First-principles data

Within LDA, Ca2SnO4 in the Ruddlesden-Popper structure (stress-free, space group Pbca, the ideal Ruddlesden-Popper cell's axes a ≤ b) (remark: the same calculation in r2SCAN+rVV10 missed its lab check) is found to have a frequency of the a-polarised soft phonon of 308 cm^-1, a soft TO mode frequency for E ∥ b of 308 cm^-1, an ω_soft (E ∥ c) of 204 cm^-1, a Δε_soft/ε_ion along a of 0.28, a soft-mode fraction of the ionic dielectric tensor component ε_ion,bb of 0.28 and a c-axis soft-mode contribution normalized to the c-axis ionic dielectric constant of 0.31.
perovskite SrTiO3 with 4 Sr replaced by Ba in a supercell of 8 formula units (one quasi-random cell, (001) film clamped to the lattice of SrVO3, space group P42mc, pseudocubic axes a ≤ b) was studied in r2SCAN+rVV10 (remark: this method missed its lab check; for one orientation of the dopants; the cell is polar, so this may be a frozen ferroelectric's response; r2SCAN+rVV10 missed a lab check of how strain shifts anatase's soft mode; omits the quantum motion that keeps real SrTiO3 non-polar), where its frequency of the a-polarised soft phonon equals 182 cm^-1, its soft TO mode frequency for E ∥ b equals 182 cm^-1, its ω_soft (E ∥ c) equals 171 cm^-1, its Δε_soft/ε_ion along a equals 0.12, its soft-mode fraction of the ionic dielectric tensor component ε_ion,bb equals 0.12 and its c-axis soft-mode contribution normalized to the c-axis ionic dielectric constant equals 0.46.
Within r2SCAN, an O atom (bonded to 2 In and 1 Zn; to 3 In and 1 Zn without the defect; 2.26 Å from the defect) at an O vacancy (charge 0; the missing O was bonded to 3 In and 1 Ga; nearest metals In at 2.2 Å, Ga at 2.2 Å, In at 2.4 Å, In at 2.8 Å and In at 3.0 Å) in amorphous InGaZnO4 of low density (5.53 g/cm³) (remark: not checked against measurements; a learned potential made the glass; with the core hole its sign may differ) is found to have an O 1s binding energy shift in the initial-state approximation, relative to the O mean in the pristine film of 0.15 eV and an initial-state contribution to the O 1s binding energy shift, referenced to the same atom with no defect present of 0.38 eV.
Within HSE06, Nb on Mg's site in MgO (Fm-3m) (charge +3) is found to have an on-site IFC of Nb (isotropic) of 33.1 eV/Å².
gaseous InCl(OH2) (name: aquachloroindium) was studied in binary-encounter-Bethe (BEB) theory on Hartree-Fock orbitals with an ωB97M-V threshold (remark: not checked against measurements), where its maximum total electron-impact ionization cross section equals 9.74 Å² and its electron energy at which the ionization cross section peaks equals 74 eV.
Within B2GP-PLYP-D3(BJ)//ωB97X-D3(BJ), gaseous WFCl (name: chlorofluorotungsten) (remark: not checked against measurements; a ground state's spin is unsure) is found to have an adiabatic IP of 8.29 eV, a vertical electron affinity of 1.16 eV, an adiabatic electron affinity EA_ad of 1.54 eV and an anion VDE of 1.96 eV.
a free-standing (-101) film of 8 cation layers cut from monoclinic (P21/c) ZrO2 (with 1 × (O added as a peroxide) on each face per 35 Å² cell) was studied in r2SCAN+rVV10 (remark: not checked against measurements; rough), where its ΔE(S→T) equals 3.3 eV.
Within r2SCAN on HSE06 geometries, Ge on Al's site next to a vacancy of O in alpha-Al2O3 (R-3c) (charge -2, spin 1/2, about C1 symmetry, nucleus: Al with 5 O at 1.78 to 2.19 Å, 2.36 Å from the atom with the most spin) (remark: the isotropic part lacks core polarization) is found to have an a_iso(²⁷Al) of 103 MHz and a ²⁷Al dipolar hyperfine coupling b (A∥ = a_iso + 2b) of 6.20 MHz.
Within r2SCAN-D4//rev-vdW-DF2, the sublimation Ga2(C4H7O3)2(Me)4(s) → Ga2(C4H7O3)2(Me)4(g) (C4H7O3 has SMILES COC(=O)C(C)[O-]) (molecular crystal, space group P21/c, Z = 2 in the primitive cell) (remark: the same calculation in rev-vdW-DF2 missed its lab check on differences between like compounds) is found to have a static sublimation energy without vibrational contributions of 136.0 kJ/mol, a molar enthalpy of sublimation at T = 298 K of 129.3 kJ/mol and a D4 dispersion contribution to the static sublimation energy of 77.3 kJ/mol.
Within rev-vdW-DF2, CH3CH2CHCH2 on the (0001) surface of ruthenium (remark: this method missed its lab check on binding energies) is found to have a Gibbs adsorption energy within the harmonic approximation at 200 °C and 10 Pa of -0.32 eV, a Gibbs adsorption energy within the harmonic approximation at 300 °C and 10 Pa of -0.04 eV and a Gibbs adsorption energy within the harmonic approximation at 400 °C and 10 Pa of 0.23 eV.
Within LAK + Boltzmann transport with a constant mean free path, Sn3PdBa (No. 107) (r²SCAN geometry) (remark: the same calculation in r2SCAN missed its lab check; a component's sign depends on the scattering that is assumed) is found to have an ordinary low-field Hall coefficient RH for B ∥ a at 295 K (negative for electrons) of -0.443 ×10⁻¹⁰ m³/C, a low-field ordinary RH (295 K, H ∥ c) of 5.82 ×10⁻¹⁰ m³/C and an orientationally averaged weak-field ordinary Hall coefficient at 295 K of 1.65 ×10⁻¹⁰ m³/C.
Na3B20 (No. 65) (r2SCAN-optimized geometry with lattice parameters c < a < b) was studied in LAK, where its areal ballistic conductance for transport normal to the (001) plane equals 0.143 ×10¹⁵ S/m², its areal ballistic conductance for transport normal to the (100) plane equals 0.269 ×10¹⁵ S/m², its areal ballistic conductance for transport normal to the (010) plane equals 0.149 ×10¹⁵ S/m², its areal ballistic conductance for transport normal to the (110) plane equals 0.259 ×10¹⁵ S/m², its areal ballistic conductance for transport normal to the (101) plane equals 0.232 ×10¹⁵ S/m² and its areal ballistic conductance for transport normal to the (011) plane equals 0.150 ×10¹⁵ S/m².